Computed values

r2SCAN on HSE06 geometries run on C-type Y₂O₃, Ca at the Y position adjacent to F at the O position, charge +1, spin 1/2, on the Y site with 6 O at a mean 2.28 Å, about C1 symmetry, nucleus: Ca with 5 O at 2.28 to 2.48 Å and 1 F at 2.43 Å, part of the defect, 2.48 Å from the atom with the most spin (remark: the isotropic part lacks core polarization) finished: isotropic hyperfine coupling constant a_iso of ⁴³Ca = 1.58 MHz, anisotropic ⁴³Ca hyperfine constant b (A∥ = a + 2b) = -0.40 MHz
BEEF-vdW on rescaled rev-vdW-DF2 geometries run on Nb_Cu defect 1.0 Å beneath the Al-terminated (001) surface of θ-CuAl₂ (remark: the same calculation in rev-vdW-DF2 missed its lab check on pure metals; reference state: a whole plane shifted sideways, so it may depend on the slab's size) finished: energy change on moving the impurity to this site from an equivalent site 3.5 Å below the surface = -0.60 eV
PBEsol on r2SCAN geometries run on ZrSi2 in Cmcm, In migration by the vacancy mechanism, on Si's site, paired with a vacancy of Si, axes c < a < b (remark: not checked against measurements) finished: solute–vacancy binding energy (positive = attractive) = -0.08 eV
r2SCAN+rVV10 run on polar Pca2₁ phase of Hf₀.₇₅Zr₀.₂₅O₂ with 6.25 cat.% Mg and compensating vacancies on 3.12% of O sites, no applied stress, one SQS realization with cell contents Hf₂₃Zr₇Mg₂O₆₂ (remark: not checked against measurements) finished: bulk modulus K (VRH) = 215 GPa, Hill shear modulus, GH = 103 GPa
harmonic transition-state theory on rev-vdW-DF2 run on dissociation of adsorbed N₂H₄ into adsorbed NH₂NH and H on Mo(110) at an EtCp precoverage of 2.3 nm⁻², cell cross-section 1.75 nm^2 (remark: this method missed its lab check on clean surfaces' barriers) finished: log10 k_fwd (s⁻¹) at 200 °C = 9.4, log10 k_fwd (s⁻¹) at 300 °C = 10.0, log10 k_fwd (s⁻¹) at 400 °C = 10.5, 300 °C reverse rate constant per site at unit coverages, log10(k/s⁻¹) = -2.0
rev-vdW-DF2 run on p(2×2)-O on Ir(111) at a quarter monolayer in fcc hollows, band of the scissor of CH2 bonded to C and Ir (mixed with the antisymmetric deformation of CH3 bonded to Pt; one mode per cell) at the reacting site after the step Pt(MeCp)Me3 → C9H15Pt* + H* (Pt(MeCp)Me3 dissociates at a C-H bond of the ring's methyl), supercell cross-section 1.0 nm² (remark: such values missed their lab check in r2SCAN+rVV10; the product may have lower forms) finished: harmonic frequency = 1405 cm^-1
r2SCAN with a full core hole run on amorphous In-Ga-Zn oxide (In:Ga:Zn = 3:1:2), O atom (neighbours Ga at 1.90 Å (which has 5 O), Zn at 1.99 Å (4 O), Zn at 2.08 Å (5 O), In at 2.48 Å (6 O)), defect-free, quenched sample 5, 1 eV broadening, energy scale calibrated to ZnO's measured peak (remark: not checked against measurements; a learned potential made the glass) finished: O K-edge absorption cross section at the 1st of 2 peaks = 1.27 Mb, O K-edge absorption cross section at the 2nd of 2 peaks = 0.75 Mb
r2SCAN run on amorphous Ga-Zn oxide (Ga:Zn = 1:5), O atom (bonded to 3 Zn; to 4 Zn without the defect; 3.80 Å from the defect) at an O vacancy (charge 0; the missing O was bonded to 4 Zn; nearest metals Zn at 1.5 Å, Zn at 1.8 Å, Zn at 1.9 Å, Zn at 2.5 Å and Zn at 3.3 Å) (remark: such values missed their lab check; a learned potential made the glass) finished: ¹⁷O quadrupolar coupling constant C_Q = -1.84 MHz, quadrupolar asymmetry = 0.84
DD-PBE0 on HSE06 geometries run on wurtzite AlN in P63mc, Ge on Al's site next to a vacancy of Al, charge -1, spin 1/2, about Cs symmetry, nucleus: N with 3 Al at 1.87 Å, with the most spin finished: ¹⁴N isotropic hyperfine coupling constant = 27.7 MHz, ¹⁴N anisotropic hyperfine constant b (A∥ = a + 2b) = 36.3 MHz, quadrupolar coupling constant CQ for nitrogen-14 = 5.22 MHz, N↑ − N↓ in the atom's Voronoi cell = 0.788 electrons
r2SCAN+rVV10 run on α-cristobalite SiO₂(101) with a surface chlorine density of 4.9 nm⁻², etch step (*O)3SiCl + H2O(g) → (*O)2SiCl(OH) + *OH (H2O breaking the Si-O back bond), supercell cross-section 1.63 nm² (remark: this method missed its lab check on barriers) finished: activation barrier relative to the adsorbed reactants = 1.34 eV, E(TS) − E(separated reactants) = 1.05 eV, activation energy of the reverse reaction = 1.19 eV, overall energy barrier (largest rise from any state to a later one) = 1.34 eV
DD-PBE0 on HSE06 geometries run on zinc-blende Si₀.₅Ge₀.₅, Cr at the Si position, an ordered alloy, charge -1, spin 3/2, about C3v symmetry, nucleus: Si with 4 Ge at 2.37 to 2.41 Å, 3.87 Å from the atom with the most spin, mean of 3 alike (remark: may be spin-contaminated) finished: N↑ − N↓ in the atom's Voronoi cell = 0.000 electrons
r2SCAN run on monoclinic ZrO2 in P21/c, Bi on Zr's site, net spin 0 μB at charge +1 and 1 μB at charge 0 (remark: one charge is never the lowest (negative U); this method missed its lab check) finished: (0/+) CTL above the VBM = 1.40 eV, (0/+) CTL below the CBM = 2.75 eV